First-principles data

## the reaction Ni(PF3)* → Ni* + PF3* on Si-terminated NiSi2(111)
rev-vdW-DF2 results
remark: this method puts whole depositions too far uphill
energy of reaction with all species adsorbed separately: 1.06 eV